{"compound": "chalcopyrite CuAlS2", "space_group": "I-42d", "system": "V substituting for Cu, 1 in 10", "method": "PBEsol+U", "net spin moment of the cell [μB]": 4, "largest spin moment on one atom [μB]": 2.994}
{"compound": "Si8P7N", "space_group": "Cm", "method": "MS-B86bl", "remark": "doubtful: it includes the strain energy of another functional's geometry", "energy of mixing from SiN and SiP in the Pnnm structure [meV/atom]": 75.19}
{"compound": "Zr5S8", "space_group": "C2/m", "system": "v_Zr^0 (site 2 of 3), Zr-rich limit, 26-atom supercell", "method": "WC", "remark": "doubtful: it includes the strain energy of another functional's geometry", "formation energy [eV]": 4.18}
{"compound": "Ag4Sn", "space_group": "I4/m", "system": "(101)-oriented surface, thickness t = 10.6 Å", "method": "HSE", "remark": "doubtful: it includes the strain energy of another functional's geometry", "surface energy [J/m2]": 0.78}
{"compound": "InCu3O2", "space_group": "Ibam", "system": "Cu_In^0, simulation box of 36 atoms", "method": "r²SCAN", "density of states within about 0.4 eV of the Fermi level [states/eV per atom]": 0.126}
{"compound": "SrCa2Ir", "space_group": "Cmcm", "method": "r2SCAN+SOC", "density of states within about 0.2 eV of the Fermi level [states/eV per atom]": 0.561}
{"compound": "Sc2GeSe4", "space_group": "R3m", "system": "As_Se (site 1 of 4), site fraction 1/16", "method": "PET-OMAD-S (machine-learned potential)", "remark": "doubtful: it includes the strain energy of another functional's geometry", "substitution energy [eV]": 0.95}
{"compound": "HfTiMo2N4", "space_group": "C2/m", "system": "(010)-oriented surface, thickness t = 5.8 Å", "method": "HISS", "remark": "doubtful: it includes the strain energy of another functional's geometry", "surface energy [J/m2]": 2.08}
{"compound": "ScPb2BiO6", "space_group": "P2_1/c", "system": "(010)-oriented surface, thickness t = 11.7 Å", "method": "r²SCAN", "ionization potential [eV]": 6.03}
{"compound": "TlNi3O6", "space_group": "C2/m", "method": "r²SCAN", "volume [Å³/atom]": 13.3}
{"compound": "LaNiGeN", "space_group": "P4/nmm", "system": "(100) surface, 5.7 Å film", "method": "PBEsol+DMFT", "largest lasting moment of a d shell in the paramagnet [μB]": 0.084, "largest instantaneous moment of a d shell [μB]": 1.001, "mass enhancement of the quasiparticles": 1.220}
{"compound": "Pt3TeS2Se3", "space_group": "P3m1", "system": "neutral Se vacancy (site 3 of 3), 36-atom cell, from the pure elements", "method": "PET-MAD-S 1.6 (machine-learned potential)", "remark": "doubtful: it includes the strain energy of another functional's geometry", "formation energy [eV]": 2.16}
{"compound": "YScIrNi", "space_group": "F-43m", "system": "Ir_Y^0, 32-atom supercell, elemental reference states", "method": "r2SCAN+rVV10", "formation energy [eV]": 1.97}
{"compound": "B2 USb", "system": "(110)-oriented surface, thickness t = 10.4 Å", "method": "PBEsol+SOC", "magnetic moment [μB/atom]": 1.30}
{"compound": "Co5B2Si", "space_group": "Fmmm", "system": "Fe_Co (3-fold site), site fraction 1/20", "method": "GGA-PBEsol", "density of states within about 0.4 eV of the Fermi level [states/eV per atom]": 0.961, "spin polarisation near the Fermi level [%]": -25.25, "net spin moment of the cell [μB]": 8.598, "largest spin moment on one atom [μB]": 1.337}
{"compound": "VMnFeAl", "space_group": "F-43m", "system": "Sn_Al, site fraction 1/8", "method": "PBEsol+DMFT", "largest lasting moment of a d shell in the paramagnet [μB]": 0.589, "largest instantaneous moment of a d shell [μB]": 1.980}
{"compound": "monoclinic ZnAs2", "system": "(001)-oriented surface, thickness t = 11.7 Å", "method": "r²SCAN", "electron affinity [eV]": 4.89}
{"compound": "Sr2Au3CuGa4", "space_group": "C222", "system": "v_Au^0 (4-fold site), 30-atom supercell, elemental reference states", "method": "r2SCAN+SOC", "remark": "doubtful: it includes the strain energy of another functional's geometry", "formation energy [eV]": 1.29}
{"compound": "Li2MgSnSe2S2", "space_group": "Pc", "method": "r²SCAN", "formation energy [eV/atom]": -1.18}
{"compound": "MgCuAs", "system": "(11-20)-cut slab, ~8 Å thick, indexed on the ordered crystal's axes, outermost Mg replaced by Hg", "method": "HSE", "calculated smallest direct gap [eV]": 0.779}
{"compound": "Zr3S4Se2", "space_group": "P-3m1", "system": "P_Se, site fraction 1/14", "method": "HSE06+D3(BJ)", "remark": "doubtful: it includes the strain energy of another functional's geometry", "substitution energy [eV]": 2.70}
{"compound": "LaZr8", "space_group": "I4/mmm", "system": "(001) surface, 4.5 Å film", "method": "HSE", "work function [eV]": 3.57}
{"compound": "TaVN", "space_group": "P3m1", "system": "(11-20) surface, 6.0 Å film", "method": "r2SCAN+SOC", "calculated band gap [eV]": 0.00}
{"compound": "Ta5AlSi2", "space_group": "Fmmm", "system": "Pb_Al, site fraction 1/4", "method": "r²SCAN", "density of states within about 0.4 eV of the Fermi level [states/eV per atom]": 0.278}